According to HSE06, a regular Si-Si bond with added NH near the interface of SiO2 on Si0.5Ge0.5(001) strained to Si (at a depth of 1.6 Å in the Si0.5Ge0.5 from interface 1) (remark: one site in one model; shallow levels aren't counted; a lower structure may be missing) has a stable charge across the gap of Si0.5Ge0.5 of 0.00 e.